With EAM (force field), we obtain for Pt₄PdAu (space group P4/mmm) a minimum optical phonon frequency ω_min at the Γ point (imaginary modes negative) of 41.96 cm^-1. With DFT (PBEsol), we obtain for AgNbSe3 (space group Cmcm) a minimum optical phonon frequency ω_min at the Γ point (imaginary modes negative) of 23.45 cm^-1. Calculations on ScBi₂SbSe₆ (space group Cm) with rVV10 yield a minimum optical phonon frequency ω_min at the Γ point (imaginary modes negative) of 42.34 cm^-1. With PET-MAD-S 1.6 (machine-learned potential), we obtain for SrInP (space group Pnma) a minimum optical phonon frequency ω_min at the Γ point (imaginary modes negative) of 51.48 cm^-1. With PET-OMAD-S (machine-learned potential), we obtain for Al₅P₂As₂Sb (space group Cm) a minimum optical phonon frequency ω_min at the Γ point (imaginary modes negative) of 64.85 cm^-1. Calculations on Fe₅Co₄Ge (space group C2/m) with PET-OMat-S (machine-learned potential) yield a minimum optical phonon frequency ω_min at the Γ point (imaginary modes negative) of 144.2 cm^-1. Calculations on RhPtGe₂ (space group Pmn2₁) with PET-OMat-S (machine-learned potential) yield a minimum optical phonon frequency ω_min at the Γ point (imaginary modes negative) of 68.22 cm^-1. With EAM (force field), we obtain for Ta3Ag2 (space group I4/mmm) (remark: doubtful: it relaxed to a cell whose proportions differ from the given one's by over 8%) a minimum optical phonon frequency ω_min at the Γ point (imaginary modes negative) of 85.29 cm^-1. Calculations on La₄YIn₅ (space group P4/mmm) with PET-OMat-S (machine-learned potential) yield a minimum optical phonon frequency ω_min at the Γ point (imaginary modes negative) of 36.39 cm^-1. With PET-OMat-S (machine-learned potential), we obtain for Mn₂Ga₂Sn (space group P3̄m1) a minimum optical phonon frequency ω_min at the Γ point (imaginary modes negative) of 74.59 cm^-1. Calculations on CaLa₂O₂ (space group I4/mmm) with MACE-MPA-0 (machine-learned potential) (remark: doubtful: it relaxed to a cell whose proportions differ from the given one's by over 8%) yield a minimum optical phonon frequency ω_min at the Γ point (imaginary modes negative) of 78.65 cm^-1. Calculations on La₂BiTe (space group R3̄m) with DFT (PBEsol) yield a minimum optical phonon frequency ω_min at the Γ point (imaginary modes negative) of 96.38 cm^-1. With MACE-MPA-0 (machine-learned potential), we obtain for Ag₈Sb (space group I4/mmm) a minimum optical phonon frequency ω_min at the Γ point (imaginary modes negative) of 67.57 cm^-1. Calculations on Y₃Au₅ (space group P6̄2m) with PET-OMat-S (machine-learned potential) yield a minimum optical phonon frequency ω_min at the Γ point (imaginary modes negative) of 29.45 cm^-1. With DFT (PBEsol), we obtain for V11Pt (space group Immm) a minimum optical phonon frequency ω_min at the Γ point (imaginary modes negative) of 135.3 cm^-1. With Stillinger-Weber (force field), we obtain for Hg₂Zn₃Te₅ (space group I4̄m2) a minimum optical phonon frequency ω_min at the Γ point (imaginary modes negative) of 34.70 cm^-1.